DFT results

formula; space group; method; resistivity times mean free path along worst axis [×10⁻¹⁶ Ω m²]
SnAu3Mg4; R-3m; r2SCAN meta-GGA; 11.3
Au2RhMg6; P-3m1; r2SCAN meta-GGA; 13.1
Zn2Sr3Si4; C2/m; r2SCAN meta-GGA; 141
AuCa2Ge; P2_1/m; r2SCAN meta-GGA; 69.1